Computed values

AM05 gives the Ca3Cu4Si2(010) surface (space group C2/m, #12) (8.0 Å thick film) a density of states within about 0.2 eV of the Fermi energy of 0.607 states/eV per atom.
HSE06 predicts that the MoRuNi(010) surface (space group P21/m, #11) (8.4 Å thick film) has a density of states within about 0.2 eV of the Fermi energy of 0.637 states/eV per atom.
HSE06 predicts that the Sr2PdAl(11-20) surface (space group R3m, #160) (4.4 Å thick film) (remark: doubtful) has a density of states within about 0.2 eV of the Fermi energy of 0.567 states/eV per atom.
v2-sregTM gives a (001) film of Sc4TiSb5 (about 14 Å thick ({100} on the underlying cubic axes), with Zr for the outermost Sc) a density of states within about 0.2 eV of the Fermi energy of 0.693 states/eV per atom.
r²SCAN+SOC gives the ZrPtIn(110) surface (space group F-43m, #216) (9.0 Å thick film) a density of states within about 0.2 eV of the Fermi energy of 0.978 states/eV per atom.
MVS gives Si2CGe (space group C2/m, #12) a density of states within about 0.2 eV of the Fermi energy of 0.086 states/eV per atom.
HSE12 predicts that the YPd7Si2(100) surface (space group I4/mmm, #139) (8.0 Å thick film) has a density of states within about 0.2 eV of the Fermi energy of 0.312 states/eV per atom.
LDA predicts that the (100) surface of HfNiSi3 (space group Cmmm) (7.7 Å film) has a density of states within about 0.2 eV of the Fermi energy of 0.372 states/eV per atom.